Simulation summary

[PET-MAD-S 1.6 (machine-learned potential)] Sn2In3Au3 in #25 (remark: without LO-TO splitting): highest optical phonon frequency at Γ = 111 cm-1
[PBEsol] GaAgCa2N in #11 (remark: without LO-TO splitting): highest optical phonon frequency at Γ = 554 cm-1